Computed values

Calculations on Ti₂LaBaO₆ (space group P4/mmm) with r²SCAN yield an atomic volume of 12.5 Å3/atom.

Calculations on GaAl₃Rb₄Si₂Ge₂ (space group Imm2) with PET-MAD-S 1.6 (machine-learned potential) yield an atomic volume of 30.2 Å3/atom.

With LDA, we obtain for Cu₃AuPd₂ (space group P4/mmm) an atomic volume of 12.9 Å3/atom.

Calculations on ScCu3Al2O6 (space group P-3m1) with r²SCAN yield an atomic volume of 10.8 Å3/atom.